{"compound": "pristine GaN (10-10) facet", "system": "surface Ga atom (bonded to 3 N, and to Cl of the adsorbate; 0.1 Å below the adsorbate-free surface's top heavy atom; one of 2 alike) beside intact adsorbed HfCl4, surface concentration Γ = 1.01 nm⁻²", "method": "r²SCAN+rVV10", "minimum Ga–N bond length [Å]": 1.89, "longest Ga–N bond length [Å]": 1.94, "surface–adsorbate Ga–Cl bond length [Å]": 2.36}